| Compound | Symmetry | Functional | Result |
|---|---|---|---|
| Ag6GeO4(SO4) | I41/amd | r2SCAN meta-GGA | rms displacement of O along c at 298 K 0.128 Å; root-mean-square displacement of oxygen perpendicular to the c axis at 298 K 0.119 Å |
| Rb5CuO2Te | P4/mmm | r2SCAN+rVV10 | rms displacement of Rb along c at 298 K 0.170 Å; root-mean-square displacement of rubidium perpendicular to the c axis at 298 K 0.164 Å; rms displacement of Cu along c at 298 K 0.121 Å; root-mean-square displacement of copper perpendicular to the c axis at 298 K 0.124 Å; rms displacement of O along c at 298 K 0.125 Å; root-mean-square displacement of oxygen perpendicular to the c axis at 298 K 0.145 Å |
| Mg₂Co₃CrS₈ (magnesium cobalt chromium sulfide) | No. 166 | r2SCAN meta-GGA | rms displacement of S along c at 298 K 0.080 Å; root-mean-square displacement of sulfur perpendicular to the c axis at 298 K 0.078 Å |
| Na₃Fe₂S₄ (sodium iron sulfide) | No. 62 | r2SCAN meta-GGA | root-mean-square displacement of sulfur atoms along a at 298 K 0.120 Å; rms displacement u_rms of S along [010] at T = 298 K 0.114 Å; rms displacement of S along c at 298 K 0.130 Å |
| CrBON | No. 26 | r2SCAN meta-GGA | root-mean-square displacement of oxygen atoms along a at 298 K 0.061 Å; rms displacement u_rms of O along [010] at T = 298 K 0.057 Å; rms displacement of O along c at 298 K 0.067 Å; root-mean-square displacement of nitrogen atoms along a at 298 K 0.058 Å; rms displacement u_rms of N along [010] at T = 298 K 0.054 Å; rms displacement of N along c at 298 K 0.058 Å |
| AgMgF₆ (silver magnesium fluoride) | No. 2 | r2SCAN meta-GGA | root-mean-square displacement of fluorine atoms along a at 298 K 0.115 Å; rms displacement u_rms of F along [010] at T = 298 K 0.120 Å; rms displacement of F along c at 298 K 0.123 Å |
| BaV₁₀O₁₅ (barium vanadium oxide) | No. 64 | r2SCAN+U | root-mean-square displacement of barium atoms along a at 298 K 0.097 Å; rms displacement u_rms of Ba along [010] at T = 298 K 0.094 Å; rms displacement of Ba along c at 298 K 0.092 Å; root-mean-square displacement of vanadium atoms along a at 298 K 0.059 Å; rms displacement u_rms of V along [010] at T = 298 K 0.059 Å; rms displacement of V along c at 298 K 0.058 Å |
| PtCr₂O₆ (platinum chromium oxide) | No. 58 | r2SCAN+U | root-mean-square displacement of oxygen atoms along a at 298 K 0.073 Å; rms displacement u_rms of O along [010] at T = 298 K 0.064 Å; rms displacement of O along c at 298 K 0.068 Å |